RPBE//rev-vdW-DF2 predicts that CCC* dissociation into C2* and C* on the Al/Sc-terminated Al₃Sc(111) surface has an activation barrier relative to the adsorbed reactant of 1.43 eV.

DFT (r2SCAN) predicts that an O atom (bonded to 3 In and 1 Zn at 2.10 to 2.29 Å) in low-density a-InGaZnO₄ model with ρ = 5.24 g·cm⁻³ (defect-free, melt-quenched sample 3) (remark: such values missed their lab check; a learned potential made the glass) has an oxygen-17 quadrupolar coupling C_Q of 1.14 MHz and an EFG asymmetry parameter η of 0.60.

r2SCAN + T-matrix and Boltzmann transport gives an Al dopant on a B site in cubic boron nitride in F4̄3m (neutral, defect concentration 1 × 10²⁰ cm⁻³) (remark: this method missed its lab check) an average rate of phonon scattering by defects at 3 THz from bond-stiffness changes alone of 0.052 ns⁻¹, an average rate of phonon scattering by defects at 4 THz from bond-stiffness changes alone of 0.17 ns⁻¹, an average rate of phonon scattering by defects at 6 THz from bond-stiffness changes alone of 1.0 ns⁻¹, an average rate of phonon scattering by defects at 8 THz from bond-stiffness changes alone of 4.1 ns⁻¹, an average rate of phonon scattering by defects at 12 THz from bond-stiffness changes alone of 47 ns⁻¹ and an average rate of phonon scattering by defects at 16 THz from bond-stiffness changes alone of 99 ns⁻¹.

r2SCAN-D4//PBE0-D3(BJ) predicts that the gas-phase reaction Al(NEtMe)3 → Al(NEtMe)2 + NEtMe (remark: not checked against measurements) has a bond dissociation energy at 298 K (as an enthalpy) of 348.7 kJ/mol.

hybrid DFT (HSE06) gives polar orthorhombic (Pca2_1) ZrO₂, Ge on 3.12% of cation sites, uncompensated O vacancies on 1.56% of O sites (zero stress, one Zr₃₁GeO₆₃ special quasirandom structure (SQS)) (remark: not checked against measurements) a computed band gap (counting any defect levels) of 3.78 eV.

LAK on r2SCAN geometries gives an O atom (bonded to 2 In and 2 Zn at 1.90 to 2.18 Å) in a-In-Zn-O (cation ratio In:Zn = 1:3) (defect-free, melt-quenched sample 3) (remark: such values missed their lab check; a learned potential made the glass; the sign means little, as η is near 1) an oxygen-17 quadrupolar coupling C_Q of -1.83 MHz.

scalar-relativistic LDA predicts that an isolated pair of neutral Al and Fe atoms (lowest electronic state found, classical scattering by the repulsive part of the potential, by centre-of-mass energy) (remark: not checked against measurements) has a momentum transfer cross-section σmt at a collision energy of 100 eV of 2.82 Å², a momentum transfer cross-section σmt at a collision energy of 300 eV of 1.68 Å², a momentum transfer cross-section σmt at a collision energy of 1000 eV of 0.793 Å² and a momentum transfer cross-section σmt at a collision energy of 3000 eV of 0.363 Å².

DFT (r2SCAN) predicts that Al migration by the vacancy mechanism in Re in P63/mmc (on Re's site, paired with a vacancy of Re) has a net Bader charge of the Al atom in the transition state of 2.01 e, a transition-state aluminum magnetic moment of 0.0 μB, a transition-state relaxation volume of -3.6 Å³ and a nearest aluminum-rhenium distance at the transition state of 2.58 angstrom.

RPBE predicts that Mo on Ni's site in NiSi2 in Fm-3m (remark: not checked against measurements) has a defect relaxation volume of 6.8 Å³, a dE_f/dε for biaxial strain in the (001) plane, tension positive of -34 meV/% and a dE_f/dε (uniaxial stress ∥ [100], tensile ε > 0) of -10 meV/%.

PBE0-D3(BJ)/SMD//B3LYP-D4 with no outer waters gives the aqueous equilibrium [Ru(H2O)6]³⁺ + S2O3²⁻ ⇌ [Ru(S2O3)(H2O)5]⁺ + H2O (ligand, in any protonation state: thiosulfate) (remark: the same calculation in ωB97M-V/SMD missed its lab check; the method's mean absolute error on like measurements is 8.8 log units) a base-10 logarithm of the binding constant K at 25 °C of 32.3.

r2SCAN on r2SCAN+rVV10 geometries gives an F atom (bonded to S; F-S 1.57 Å; one of 2 alike) of intact adsorbed SF4 on bare Ir(111) (coverage 0.98 per nm²) (remark: at best metastable, as a reacted form is lower) a Bader effective charge of fluorine in the ground state of -0.66 e, a final-state partial charge on F from Bader analysis, including the charge of the core hole of 0.01 e and a change in adsorbate Bader electron population from the ground state to the core-hole state (overestimates electron transfer) of 0.71.

HSE06 on r2SCAN geometries predicts that a Ga atom (with a share of the trapped electrons; neighbours O at 1.85, 1.94 and 1.97 Å; nearest metal Ga at 2.58 Å; 1.32 Å from the defect) at an O vacancy (charge 0; the missing O was bonded to 2 Ga and 1 Zn; nearest metals Ga at 1.3 Å, Ga at 1.3 Å, Zn at 3.0 Å, Zn at 3.0 Å and Zn at 3.5 Å) in amorphous In-Ga-Zn oxide (In:Ga:Zn = 1:3:6) (remark: such values missed their lab check; a learned potential made the glass; includes a lasting rearrangement of the glass; the sign means little, as η is near 1) has a ⁷¹Ga quadrupole coupling C_Q (eQV_zz/h) of 22.7 MHz and an EFG asymmetry parameter η of 1.

PBE0-D3(BJ) gives the gas-phase reaction MoOCl4 → MoCl4 + O (remark: not checked against measurements) a bond dissociation energy at 298 K (as an enthalpy) of 435.4 kJ/mol and a reaction entropy ΔSr (298 K, 1 bar) of 154 J/(mol K).

ωB97M-V on a saddle from the learned potential OrbMol-v2 predicts that the gas-phase reaction of RhCl(PF₃) with SiH₄ giving the oxidative-addition product RhH(SiH₃)Cl(PF₃) (remark: not checked against measurements; DFT didn't confirm this saddle) has an electronic energy of the transition structure in step 2 of the 2-step singlet mechanism referenced to the isolated reactants of -60.8 kJ/mol.

HSE06 (partly with r2SCAN force constants) + T-matrix and Boltzmann transport gives P on O's site in β-Ga2O3 in C2/m (threefold (two tetrahedral Ga neighbors) O site, charge +1, P relaxed off the site, no free-carrier scattering, 1e20 defects/cm³, averaged over directions) (remark: the same calculation in r2SCAN missed its lab check on dopants that give free carriers) a κL (300 K, defect mass perturbation only) of 16.1 W/m-K.

DFT (r2SCAN) gives Zn at an interstitial site in gallium(III) nitride (net charge +2 e) a distance from Zn to each of its 4th through 6th closest N neighbors of 2.55 angstrom and a k_stretch(Zn–N) for the 4th–6th nearest N of -0.4 eV/Å².

DFT (r2SCAN) predicts that N on O's site in amorphous In-Ga-Zn oxide (In:Ga:Zn = 2:1:1) (charge 0, with N bonded to Ga at 1.92 Å, In at 2.08 Å, In at 2.15 Å) (remark: a learned potential made the glass) has a Bader partial charge on that nitrogen of -1.12 e.

rev-vdW-DF2 gives RuO₂ on the Al-terminated (100) surface of RuAl (remark: this method missed its lab check) a chemisorption or physisorption energy (negative if bound) of -6.31 eV and a formation energy relative to Ru(s), H₂O(g) and H₂(g) of -0.28 eV.

HSE06 on r2SCAN+rVV10 geometries predicts that Hf₀.₅Zr₀.₅O₂ + 6.25 at.% Y (cation basis), orthorhombic Pbca, antipolar, with 1.56% of O sites empty to balance the dopant charge (film constrained in plane to the (111) net of the polar phase, biaxially strained by +1%, own lowest-energy orientation, alloy modeled by one Hf₁₅Zr₁₅Y₂O₆₃ SQS) (remark: not checked against measurements) has an energy relative to the polar orthorhombic Pca2_1 film of -5.1 meV per formula unit.

RPBE gives a Ga dopant on a Mo site in tetragonal molybdenum disilicide in I4/mmm (remark: not checked against measurements; may not be converged with the cell's size) a ΔEf relative to the most stable Ga site (Mo-rich limit set by E_f = 0 for a native defect) of 7.23 eV, a ΔEf relative to the most stable Ga site (Si-rich limit set by E_f = 0 for a native defect) of 0.00 eV and a formation energy relative to the most stable Ga site, at the midpoint of the chemical potential range of 3.21 eV.

DFT (PBEsol) predicts that polar orthorhombic (space group No. 29) Hf₀.₅Zr₀.₅O₂ co-substituted with La (3.12% of cation sites) and Gd (3.12% of cation sites) plus compensating O-site vacancies (1.56% of O sites) (zero stress, single Hf₁₅Zr₁₅LaGdO₆₃ SQS, single domain, axis 1 ∥ long axis, axis 3 ∥ P (fluorite reference)) (remark: not checked against measurements) has a piezoelectric coefficient d33 of -2.7 pm/V, a piezoelectric coefficient d31 of -1.7 pm/V, a piezoelectric coefficient d32 of -3.1 pm/V, a piezoelectric coefficient d15 of -2.6 pm/V, a piezoelectric coefficient d24 of 8.4 pm/V and a substrate-clamped piezoelectric response d33,f along c of -4.32 pm/V.

hybrid DFT (HSE06) gives H_i near the interfaces of the HfO₂/SiO₂/Si(110) stack (2.7 Å into the amorphous SiO2 from interface 3, the second interface of SiO2 with HfO2, bonded to 1 O at charge +1, bonded to 1 Hf at charge -1) (remark: one site in one model; its depth differs with its charge; this method missed its lab check; includes rebonding) a configuration coordinate displacement ΔQ for the +1/-1 transition of 11.9 amu^½ Å.

DD-PBE0 predicts that F on O's site in amorphous In-Ga-Zn oxide (In:Ga:Zn = 1:1:4) (mean over sites, Fermi level at the conduction band minimum, against ½F2 and ½O2) (remark: a learned potential made the glass; not checked against measurements; some of its traps are shallow in r2SCAN, and may ionise in a larger cell) has an energy of formation for charge state -1 of 0.34 eV.

RPBE//rev-vdW-DF2 gives the reaction CHNH* → CNH* + H* on Ni/Si-terminated NiSi(010) (axes b < a < c) an activation barrier relative to the adsorbed reactant of 1.35 eV.